Simulation summary

| Formula | Symmetry | Theory | Result |
|---|---|---|---|
| In2HfS3 (indium hafnium sulfide) | No. 11 | DFT-HSE06 | calculated least direct gap 0.98 eV; calculated band gap with spin-orbit coupling 0.55 eV; density 5.34 g/cm³; energy above competing phases 43 meV/atom |
| GeTe3 | No. 14 | HSEsol | calculated least direct gap 0.81 eV; calculated band gap with spin-orbit coupling 0.59 eV; density 5.50 g/cm³; energy above competing phases 52 meV/atom |
| V3MoO6 (vanadium molybdenum oxide) | No. 146 | DFT-HSE06 | calculated least direct gap 1.80 eV; density 5.50 g/cm³; energy above competing phases 23 meV/atom |
| In5As3S3 | No. 25 | DFT-HSE06 | calculated least direct gap 0.97 eV |
| Ba2TaN3 (barium tantalum nitride) | No. 15 | DFT-HSE06 | calculated least direct gap 3.01 eV |
| orthorhombic Sr2Si | No. 62 | DFT-HSE06 | calculated least direct gap 0.79 eV; calculated band gap with spin-orbit coupling 0.79 eV |
| BaSr4O5 (barium strontium oxide) | No. 12 | DFT-HSE06 | calculated least direct gap 4.44 eV |
| TlTiSbO6 | No. 149 | DFT-HSE06 | calculated least direct gap 3.34 eV; calculated band gap with spin-orbit coupling 3.05 eV; density 7.13 g/cm³; energy above competing phases 31 meV/atom |